Computed values

Compound; Symmetry; Case; Theory; Remark; Computed energy band gap [eV]; experiment
Fe3Ga2Si4; Cmcm, no. 63; using the Fe3Al2Si4 cell parameters; HSE06 hybrid DFT; -; 0.00; -
GeS2; P42/nmc; -; r2SCAN0; -; 3.32; GeS2 (phase not stated): band gap 3.4 eV
InAl5As3P3; P3m1, no. 156; uniaxial [11-20] strain of -2.25%; B3LYP; -; 1.68; -
C2H4O2SSe; Pc, no. 7; uniaxial [010] strain of -1%; HSE06+D3; -; 4.42; -
MgAgCl3; P-31m, no. 162; -; HSE06 hybrid DFT; doubtful: it relaxed to a cell whose proportions differ from the given one's by over 8%; 4.69; -
La2GeBr2; P-3m1, no. 164; -; HSE06+D3; -; 0.75; -
VReSe2Te2; P-6m2, no. 187; -; r2SCAN+rVV10; -; 0.00; -
Pd2NiSb4; R-3m; -; HSEsol; -; 0.00; -
Hf2CoAl4; Cm; -; HSE06 hybrid DFT; -; 0.00; -
In4Co; Ibam, no. 72; using the Mg4Co cell parameters; HSE12; -; 0.00; -
OsPd8; I4/mmm, no. 139; -; HSE06 hybrid DFT; -; 0.00; -
Y2PbC; P63/mmc, no. 194; -; HSE06 hybrid DFT; -; 0.00; -